Q: What does r²SCAN+SOC give for the (11-20) NiAs-type TiSe surface (film thickness 6.7 Å)?
A: The work function Φ is 4.02 eV.

Task: estimate the r²SCAN result for Pd3Tl2SeS (space group R3m).
Answer: polycrystalline transverse sound velocity 1.290 km s⁻¹ and Θ_D (elastic) 157.8 K

Task: estimate the PBEsol+DMFT result for the (100) MnBiS2Br surface (space group No. 12) (film thickness 6.2 Å) (remark: not the ground state).
Answer: largest paramagnetic-state d-shell local moment at long times 4.825 μ_B and instantaneous d-shell moment (maximum over sites) 4.843 μ_B

Q: What does SevenNet-l3i5 (machine-learned potential) give for sulfur replacing oxygen (site 4 of 8) in Ca3LaTi4O12 (space group No. 6) (substitution level 1/24)?
A: The substitutional energy is 4.05 eV.

Task: estimate the r²SCAN result for silver replacing indium (11-fold site) in Pd2In3 (space group No. 164) (substitution level 1/27) (remark: doubtful: the k-mesh, or the interpolation on it, may be too coarse).
Answer: a-axis length 4.546 Å and c-axis length 5.563 Å

Q: What does HSE give for the (110) Fe2HfF8 surface (space group No. 121) (film thickness 10.4 Å)?
A: The ionisation energy is 7.16 eV.

Task: estimate the r²SCAN+D3(BJ) result for indium replacing silicon (site 2 of 2) in MgBeSi2As4 (space group No. 82) (substitution level 1/10).
Answer: substitutional energy 0.33 eV

Q: What does optB88-vdW give for Nb9Bi2S16 (space group No. 8) (middle pair)?
A: The electronic density of states near the Fermi level (within about 0.4 eV) is 0.533 states/eV per atom.